Task: estimate the RPBE result for Sn lattice diffusion in face-centred cubic Ir (remark: the same calculation in r2SCAN missed its lab check).
Answer: energy of the substitutional Sn above the most stable state of Sn there 0.00 eV and energy of the pair of substitutional Sn and a vacancy on Ir sites above the most stable state of Sn there 1.12 eV